Simulation summary

r²SCAN run on HfSiO4 with a crystalline WC metal gate (remark: a learned potential made the glass; this method failed its lab check) finished: eWF = 4.484 eV
r2SCAN with HSE06 band edges run on SiO2 with a HfSn metal gate (remark: a learned potential made the glass; doubtful) finished: p-type Schottky barrier height = 4.871 eV
r2SCAN+rVV10 run on Pnna GeAsSe(001) on I41/a CaMoO4(001) finished: work of separation per unit area = 0.33 J/m², smallest cross-interface atomic separation = 3.06 Å, interfacial dipole = -0.21 eV
r2SCAN with hybrid band edges run on 4H-SiC with a Ge0.8Ta0.2O2.1 overlayer (remark: a learned potential made the glass; this method failed a lab check: barrier for electrons) finished: conduction band step from 4H-SiC to Ge0.8Ta0.2O2.1 = 0.464 eV
r²SCAN run on 4H-SiC with a Sc0.6Mg0.4O1.3 overlayer (remark: a learned potential made the glass) finished: volumetric mass density of the gate dielectric = 3.403 g/cm^3, electronic dielectric constant of the gate insulator = 3.700
r²SCAN run on ZrO2 with a crystalline W3Pt metal gate, with 4.5 interfacial O atoms per nm² (remark: a learned potential made the glass) finished: separated-electrode WF = 5.813 eV, work of separation W_sep without relaxation = 3.584 J/m²
r2SCAN+rVV10 run on YSe(100) on top of LaOBr(001) finished: smallest cross-interface atomic separation = 2.99 Å, interfacial dipole = -0.44 eV
r2SCAN+rVV10 run on CaGeN2(001) on top of ZnGeP2(100) finished: work of separation per unit area = 1.81 J/m², smallest cross-interface atomic separation = 1.66 Å, interfacial dipole = -1.73 eV
r2SCAN+rVV10 run on P4/mcc TaTe4(110) on P63/mmc MnAs(10-10) finished: work of separation per unit area = 0.69 J/m², smallest cross-interface atomic separation = 2.65 Å, interfacial contact potential = -0.96 eV
r2SCAN+rVV10 run on Pm-3m ScAl3(111) on Fm-3m Li2O(111) finished: smallest cross-interface atomic separation = 2.04 Å, interfacial dipole = 3.29 eV
r2SCAN+rVV10 run on BaO(100) on top of Ge(100) finished: smallest cross-interface atomic separation = 1.98 Å, interfacial dipole = -3.67 eV
r²SCAN run on HfNi2Ga on 6H-SiC(0001) finished: specific interface energy γ_i = 1.40 J/m²
r2SCAN+rVV10 run on LaCuOS(102) on top of AlAs(110) finished: work of separation per unit area = 1.17 J/m², smallest cross-interface atomic separation = 1.80 Å, interfacial dipole = -1.29 eV
r2SCAN with HSE06 band edges run on Nb3Pt/H-terminated diamond(110) (remark: this method failed its lab check) finished: n-type Schottky barrier height = 4.82 eV, p-type Schottky barrier height = 0.48 eV
r2SCAN+rVV10 with HSE06 band edges run on CsPbF3(100)/SnSe2(0001) heterojunction finished: valence band step from SnSe2 to CsPbF3 = 1.22 eV
r2SCAN+rVV10 with HSE06 band edges run on Al(100)/BaNb2O6(021) Schottky contact (remark: this method failed a lab check: a barrier's change between two metals on one substrate) finished: n-type Schottky barrier height = 0.27 eV, p-type Schottky barrier height = 4.08 eV